Simulation summary

[optB86b-vdW+SOC] Ni2 O4 Pd1 [#65] (remark: not the ground state; doubtful: it includes the strain energy of another functional's geometry): mixing energy relative to Ni3O4 and Pd3O4 in the Cmmm structure = 65.68 meV per atom